Computed values

Within r2SCAN with HSE06 band edges, a samarium-for-zinc substitution in LiNbO3-type ZnGeO3 (in the growth that favours it most) is found to have an E_f(q = +1, E_F = E_VBM) of -1.88 eV and an E_f(q = 0, E_F = E_VBM) of 1.78 eV.
MnAlSi(001) surface (space group I4mm) (Al-terminated, with Mn beneath, from the bulk band edges) was studied in r2SCAN meta-GGA, where its CBM depth below vacuum equals 2.7 eV.
Y8SiSe4S3(10-11) surface (space group R-3m) (terminated by half a layer of Se2S2, with 2 Y beneath) was studied in r2SCAN meta-GGA, where its workfunction equals 4.3 eV.
Within r2SCAN with HSE06 band edges, Al on Hf's site in LaCuHf2N4 (space group Cmcm) (in equilibrium with the phases into which the crystal would decompose) is found to have a ΔH_f (E_F = E_VBM + E_g/2) of 2.62 eV.